First-principles data

tetragonal C4N4NiZn (#131) by DFT (r2SCAN) -> energy of formation 0.18 eV/atom